Computed values

r2SCAN+rVV10 run on α-cristobalite SiO2 cut along the (101) plane and hydroxylated to 4.9 Q³ Si–OH groups per nm², etch step (*O)SiCl3 + Cl2(g) → *OCl + SiCl4(g) (Cl2 breaking the last Si-O back bond; once the site has reacted with 2 HCl), computational cell spanning 1.63 nm² in the surface plane (remark: this method missed its lab check on barriers; a lower path may exist) finished: ΔE‡ relative to the adsorbed reactants = 2.78 eV, ΔE‡ measured from the separated reactants = 2.47 eV, reverse barrier from the adsorbed products = 1.37 eV, overall activation energy (maximum energy rise from any state to any later state, desorption included) = 2.78 eV